A Ba dopant on a Hf site neighboring a Sn dopant on a Hf site (Ba$_\text{Hf}$–Sn$_\text{Hf}$) in monoclinic hafnium dioxide (charge -1, spin 1/2, about C1 symmetry, nucleus: Ba with 8 O at 2.38 to 3.21 Å, part of the defect, 4.43 Å from the atom with the most spin) was studied in HSE (remark: the isotropic part lacks core polarization), where its principal ¹³⁷Ba hyperfine value (smallest in size) equals 54.9 MHz, its principal ¹³⁷Ba hyperfine value (middle in size) equals 55.2 MHz and its principal ¹³⁷Ba hyperfine value (largest in size) equals 127 MHz.